First-principles data

## C6H12CaCoO12 (C2/c)
HSE06 results
calculated Eg: 4.91 eV

## Sc6NiRu2 (Fmmm)
r²SCAN results
calculated Eg: 0.00 eV

## CoIr3 (P-6m2)
r²SCAN results
calculated Eg: 0.00 eV

## C17H19N (P-1)
HSE06 results
calculated Eg: 4.73 eV

## RbK4AuP2 (P63/mmc)
HSE06 results
calculated Eg: 1.21 eV

## Zn5GaAl2 (Pbam)
r²SCAN results
calculated Eg: 0.00 eV

## K2NaRuCl6 (C2/m)
r²SCAN+rVV10 results
calculated Eg: 0.40 eV

## VNi5Ir6 (Immm)
r²SCAN results
calculated Eg: 0.00 eV